Simulation summary

Q: What does DFT (PBEsol) give for the (100) tetragonal LaSbTe surface [#129] (8.8 Å thick film) (remark: doubtful: it includes the strain energy of another functional's geometry)?
A: The surface energy γ is 0.8 J m⁻².

Task: estimate the DFT (PBEsol) result for the (100) surface of AlPO4 [I-4] (7.6 Å film).
Answer: surface energy γ 1.1 J m⁻²

Q: What does DFT-LDA give for the (11-20) surface of Pb5S3Te2 [R-3m] (4.3 Å film) (remark: doubtful: it includes the strain energy of another functional's geometry)?
A: The surface energy γ is 0.3 J m⁻².

Q: What does EAM (force field) give for the (110) surface of CoPtAuCu [Pmm2] (4.4 Å film)?
A: The surface energy γ is 1.8 J m⁻².

Q: What does DFT (PBE) give for the (100) orthorhombic Fe₂Ru surface [#69] (7.2 Å thick film)?
A: The surface energy γ is 2.5 J m⁻².

Task: estimate the PET-OMAD-S (machine-learned potential) result for the (11-20) hexagonal Ga₂CuSiN₄ surface [#187] (8.0 Å thick film).
Answer: surface energy γ 1.8 J m⁻²

Task: estimate the SevenNet-l3i5 (machine-learned potential) result for the (11-20) rhombohedral ordered In₀.₅Al₀.₅P₀.₅Sb₀.₅ surface [#160] (8.4 Å thick film).
Answer: surface energy γ 0.3 J m⁻²

Task: estimate the DFT-LDA result for the (110) CsCl-type TlI surface [#221] (8.9 Å thick film) (remark: doubtful: it includes the strain energy of another functional's geometry).
Answer: surface energy γ 0.2 J m⁻²

Q: What does DFT-LDA give for a (110)-oriented surface of rutile (TiO₂) (16.2 Å thick film)?
A: The surface energy γ is 1.0 J m⁻².
In experiments on TiO2 (rutile, P42/mnm), the mean surface energy is 2.2 J/m² (surface enthalpy).

Task: estimate the PET-MAD-S 1.6 (machine-learned potential) result for the (001) orthorhombic V₂Ti₂HfN₅ surface [#71] (7.5 Å thick film).
Answer: surface energy γ 3.0 J m⁻²

Task: estimate the r2SCAN meta-GGA result for the (100) monoclinic ordered Zr₀.₅Ti₀.₅GeSi surface [#5] (4.4 Å thick film) (remark: doubtful: it includes the strain energy of another functional's geometry).
Answer: surface energy γ 1.3 J m⁻²

Task: estimate the DFT (PBE) result for the (11-20) WC-type MoP surface (8.0 Å thick film) (remark: doubtful: it includes the strain energy of another functional's geometry).
Answer: surface energy γ 2.5 J m⁻²

Q: What does DFT (PBEsol) give for the (010) surface of RbKRe4As4 [C2/m] (5.9 Å film) (remark: doubtful: it includes the strain energy of another functional's geometry)?
A: The surface energy γ is 1.5 J m⁻².

Task: estimate the DFT (PBEsol) result for the (101) tetragonal Mn₂LaGe₂ surface [#139] (7.6 Å thick film) (remark: doubtful: it includes the strain energy of another functional's geometry).
Answer: surface energy γ 1.6 J m⁻²

Task: estimate the EAM (force field) result for the (010) surface of TaW2Mo3 [Cmm2] (9.0 Å film).
Answer: surface energy γ 2.3 J m⁻²

Q: What does WC give for the (001) surface of Ag [Fm-3m] (12.2 Å film) (remark: doubtful: it includes the strain energy of another functional's geometry)?
A: The surface energy γ is 1.1 J m⁻².
In experiments on Ag (Fm-3m), the mean surface energy is 1.14 J/m².

Task: estimate the r2SCAN meta-GGA result for the (11-20) rhombohedral NbTiC₂ surface [#166] (4.6 Å thick film) (remark: doubtful: it includes the strain energy of another functional's geometry).
Answer: surface energy γ 3.6 J m⁻²

Task: estimate the r2SCAN meta-GGA result for the (001) orthorhombic ordered Zr₀.₂Ti₀.₈N surface [#71] (7.6 Å thick film) (remark: doubtful: it includes the strain energy of another functional's geometry).
Answer: surface energy γ 2.9 J m⁻²

Q: What does DFT (PBE) give for the (10-10) rhombohedral CdPbTe₂ surface [#166] (3.9 Å thick film)?
A: The surface energy γ is 0.3 J m⁻².

Task: estimate the DFT (PBE) result for the (11-20) α-Ti surface (7.3 Å thick film).
Answer: surface energy γ 1.9 J m⁻²
Experiment gives Ti (P63/mmc) a mean surface energy of 1.7 J/m².

Task: estimate the DFT (PBE) result for the (110) VCrO₄-III surface (9.3 Å thick film).
Answer: surface energy γ 1.3 J m⁻²

Task: estimate the r2SCAN meta-GGA result for the (111) cubic Al₃Ce surface [#221] (14.9 Å thick film).
Answer: surface energy γ 1.2 J m⁻²

Task: estimate the DFT (PBE) result for the (11-20) rhombohedral ordered In₀.₄Ga₀.₂Al₀.₄Sb surface [#160] (4.5 Å thick film).
Answer: surface energy γ 0.3 J m⁻²

Q: What does PET-OMat-S (machine-learned potential) give for the (11-20) trigonal ordered CdSe₀.₅Te₀.₅ surface [#156] (13.3 Å thick film)?
A: The surface energy γ is 0.2 J m⁻².